Calculated properties

Formula, Space group, System, Functional, Result
tetragonal GaAl2N3, I4/mmm, "under uniaxial strain of +3% in the [100] direction, other dimensions fixed", revTPSS, E(ε) − E(0) 12.56 meV per atom; uniaxial stress (tension positive) 15.21 GPa
cubic zinc oxide (ZnO), F-43m, (001) in-plane biaxial strain of -1%, Tersoff (force field), E(ε) − E(0) 1.393 meV per atom; mean in-plane stress (negative in compression) -1.986 GPa
tetragonal GaBAs2, P-4m2, (001) in-plane biaxial strain of +1.2%, DFT (LDA), E(ε) − E(0) 2.834 meV per atom; mean in-plane stress (negative in compression) 2.152 GPa
AlB2-type niobium diboride, P6/mmm, +2% strain applied along the [11-20] axis, PET-MAD-S 1.6 (machine-learned potential), E(ε) − E(0) 4.029 meV per atom; uniaxial stress (tension positive) 6.912 GPa